Computed values

NiAu5Cu6(010) slab [Cmmm], 17.5 Å thick film
functional: r²SCAN
average DOS within approximately ±0.2 eV of the Fermi level: 0.278 states/eV per atom

SrHg3 [P63/mmc], Ba_Sr, 1-in-6 replacement
functional: r²SCAN
a-axis length: 7.040 angstrom
c: 5.201 angstrom
average distance from the dopant site to its 12 nearest neighbors: 3.530 angstrom
relative change in mean atomic volume: 1.909 %